Crystal & Case & Functional & Remark & ⁷¹Ga C_Q [MHz] \\
\hline
InGaZnO₄ with an amorphous structure & Ga atom (bonded to 5 O at 1.88 to 1.96 Å), melt-quench model no. 1, without defects & r2SCAN with semicore states & such values missed their lab check; a learned potential made the glass & 21.7 \\